gaseous i-Si4H10⁻, doublet, anion of: isotetrasilane by ωB97X-D3(BJ) → largest Si-Si-Si angle (at the central atom) 152 degrees
gaseous i-Si4H10⁺, doublet, cation of: isotetrasilane by ωB97X-D3(BJ) → largest Si-Si-Si angle (at the central atom) 118 degrees